DFT results

V2Al5C5 (P63/mmc), double counting: fixed, bands: r2scan, kelvin: 600 / r²SCAN+DMFT at 600 K with a fixed double counting / percentage of magnetic-ion-derived states at the poorer edge of the DMFT gap Eg, reported as 0 if Eg is zero or set by a wide band 0.00 %